r²SCAN+rVV10 predicts that C4H10CuIN2 in C2/m, no. 12 has a mean Bader charge (N) of -1.09 e, a mean Bader charge (H) of 0.10 e, a mean Bader charge (Cu) of 0.48 e, a mean Bader charge (C) of 0.32 e and a mean Bader charge (I) of -0.55 e. DFT-HSE06 predicts that CsGdTeSe in P6_3mc, no. 186 has a computed band gap of 2.1 eV.